- Ge2InSbTe5 [No. 156]: r2SCAN+rVV10 lattice constant a 4.239 Å, lattice constant c 34.12 Å, density 6.379 g/cm³, mean distance to the nearest neighbour 2.912 Å; vs experimental value: Ge2InSbTe5 (trigonal, P-3m1): density 6.4356 g/cm³ (X-ray density from lattice parameters)
- MoIrSi [F-43m]: LDA formation energy -0.28 eV per atom
- ScNbSb2Cl2 [P-6m2]: PBE+D3(BJ) volume 22.2 Å³ per atom
- HfPd2Si4Zr [No. 6]: PBEsol mean distance from the Hf site to its 7 nearest neighbours 2.685 Å
- kutnohorite C2CaMnO6: B3LYP computed band gap 5.26 eV
- Zn2PbP2 [P-4m2]: PBE density 6.601 g/cm³, mean distance to the nearest neighbour 2.622 Å, lattice constant a 3.585 Å, lattice constant c 7.828 Å, mean distance from the Zn site to its 5 nearest neighbours 2.558 Å
- Au2BaSe4 [No. 88]: MACE-MPA-0 (machine-learned potential) (remark: doubtful: it relaxed to a cell whose proportions differ from the given one's by over 8%) bulk modulus 37 GPa
- LiMg2Pt [No. 225], biaxially strained by +1% in the (001) plane, cell otherwise fixed: PBEsol lowest optical phonon at the zone centre (negative if imaginary) 154.2 cm⁻¹
- AuIn2Sb3 [No. 164]: PBEsol computed band gap 0.00 eV
- CdHgBe3Se5 [Imm2], -1.2% uniaxial strain along [100]: PBE lattice constant a 3.827 Å, lattice constant b 3.876 Å, lattice constant c 29.25 Å, density 5.627 g/cm³, mean distance to the nearest neighbour 2.349 Å, shortest distance from Hg to its first shell of neighbours 2.668 Å
- BiGaO3 [No. 12]: PBE volume 13.8 Å³ per atom
- GeMgO2 [No. 99]: rev-vdW-DF2 electron effective mass 0.72 electron masses